DFT results

Within DFT (PBEsol), Ni5AlTe2 (space group I4/mmm, no. 139) is found to have a modulus of rigidity of 43 GPa and a Young's modulus of 109 GPa.
NaZnGa3GeTe4 (space group P213) was studied in r2SCAN+rVV10, where its modulus of rigidity equals 24 GPa and its Young's modulus equals 61 GPa.
TiTc (space group Pm-3m, no. 221) was studied in DFT (PBEsol), where its modulus of rigidity equals 81 GPa and its Young's modulus equals 216 GPa.
Hf3Zr2N4 (space group C2/m, no. 12) was studied in DFT (r2SCAN), where its modulus of rigidity equals 125 GPa and its Young's modulus equals 317 GPa.
LiSr6La2V3O16 (space group Cm) was studied in r2SCAN+U, where its modulus of rigidity equals 72 GPa and its Young's modulus equals 181 GPa.
Within DFT (r2SCAN), HfZrC (space group F-43m, no. 216) is found to have a modulus of rigidity of 76 GPa and a Young's modulus of 194 GPa.
Within DFT (r2SCAN), Ni9Pd2B10 (space group C2/m, no. 12) is found to have a modulus of rigidity of 99 GPa and a Young's modulus of 264 GPa.
Within DFT (r2SCAN), InSn2S4 (space group Cmmm, no. 65) is found to have a modulus of rigidity of 27 GPa and a Young's modulus of 69 GPa.
Li2Hf3N4 (space group P63/mmc) was studied in DFT (r2SCAN), where its modulus of rigidity equals 156 GPa and its Young's modulus equals 366 GPa.
CsBa4O4 (space group I4/m) was studied in DFT (r2SCAN), where its modulus of rigidity equals 23 GPa and its Young's modulus equals 59 GPa.
Within r2SCAN+rVV10, AgMgPS4 (space group I-4, no. 82) is found to have a modulus of rigidity of 19 GPa and a Young's modulus of 50 GPa.
Experiment gives BP (F-43m) a shear modulus of 136 GPa and a Young's modulus of 324 GPa. Within DFT (r2SCAN), zinc-blende BP (space group F-43m) is found to have a modulus of rigidity of 174 GPa and a Young's modulus of 389 GPa.
Within DFT (r2SCAN), Ag2Ti8N9 (space group P-3m1, no. 164) is found to have a modulus of rigidity of 89 GPa and a Young's modulus of 236 GPa.
Within DFT (r2SCAN), γ-NaAlO2 is found to have a modulus of rigidity of 43 GPa and a Young's modulus of 110 GPa.
Ni3InGa2 (space group P6/mmm) was studied in DFT (r2SCAN), where its modulus of rigidity equals 70 GPa and its Young's modulus equals 178 GPa.
WMoO6 (space group P-1) was studied in r2SCAN+U+rVV10, where its modulus of rigidity equals 52 GPa and its Young's modulus equals 115 GPa.